{"compound": "V₃MgO₆", "space_group": "P2₁", "method": "r²SCAN+D3", "magnetization M [μ_B/atom]": 0.50}
{"compound": "IrLiSi", "space_group": "P4/nmm", "method": "GGA-PBE", "magnetization M [μ_B/atom]": 0.00}
{"compound": "Nb₂MnTeS₃", "space_group": "Pc", "method": "r²SCAN+rVV10", "magnetization M [μ_B/atom]": 0.00}
{"compound": "ZnLi₂SiSe₄", "space_group": "I-4", "method": "HSEsol", "magnetization M [μ_B/atom]": 0.00}
{"compound": "LiMn4O8", "space_group": "Pm", "method": "r²SCAN+U", "magnetization M [μ_B/atom]": 0.00}
{"compound": "G-type La₂Si₂O₇", "method": "r²SCAN", "magnetization M [μ_B/atom]": 0.00}
{"compound": "VCr₂O₆", "space_group": "Cmcm", "method": "r²SCAN+U", "remark": "the magnetic order is undecided", "magnetization M [μ_B/atom]": 0.00}
{"compound": "WAgCsSe₄", "space_group": "I-4", "method": "HSEsol", "magnetization M [μ_B/atom]": 0.00}
{"compound": "ScNiO₂", "space_group": "R-3m", "method": "r²SCAN+U", "magnetization M [μ_B/atom]": 0.00}
{"compound": "P₃N₃Br₁₀", "space_group": "Cm", "method": "r²SCAN+rVV10", "magnetization M [μ_B/atom]": 0.00}
{"compound": "inverse spinel Ga₂MgO₄", "space_group": "Imma", "method": "r²SCAN", "magnetization M [μ_B/atom]": 0.00}
{"compound": "TlMn₂AsTe", "space_group": "I4mm", "method": "r²SCAN", "magnetization M [μ_B/atom]": 0.00}
{"compound": "UAgCs₂Cl₆", "space_group": "Fm-3m", "method": "r²SCAN+rVV10", "remark": "the magnetic order is undecided", "magnetization M [μ_B/atom]": 0.30}
{"compound": "Co₂Ba₂As₂Cl", "space_group": "I4/mmm", "method": "r²SCAN+rVV10", "remark": "the magnetic order is undecided", "magnetization M [μ_B/atom]": 0.00}
{"compound": "Sn₂Ni₂VNb", "space_group": "P6₃/mmc", "method": "r²SCAN", "magnetization M [μ_B/atom]": 0.35}
{"compound": "Ir₃Ca₂Si", "space_group": "R-3m", "method": "r²SCAN", "magnetization M [μ_B/atom]": 0.00}
{"compound": "Ge₂Te₃", "space_group": "F222", "method": "r²SCAN+rVV10", "magnetization M [μ_B/atom]": 0.00}
{"compound": "IrFe₂", "space_group": "I4/mmm", "method": "r²SCAN", "magnetization M [μ_B/atom]": 2.31}
{"compound": "HgIF", "space_group": "P4/nmm", "method": "r²SCAN+D3", "magnetization M [μ_B/atom]": 0.00}
{"compound": "BaPS₃", "space_group": "P2₁/c", "method": "GGA-PBE", "magnetization M [μ_B/atom]": 0.00}
{"compound": "MgMoN2", "space_group": "R3m", "method": "r²SCAN", "magnetization M [μ_B/atom]": 0.00}
{"compound": "KAs2BrCl6", "space_group": "Ima2", "method": "r²SCAN+rVV10", "magnetization M [μ_B/atom]": 0.00}
{"compound": "SnCuLaS₃", "space_group": "P2₁/m", "method": "r²SCAN", "magnetization M [μ_B/atom]": 0.00}
{"compound": "KLa2Cl5", "space_group": "I4/mcm", "method": "r²SCAN", "magnetization M [μ_B/atom]": 0.00}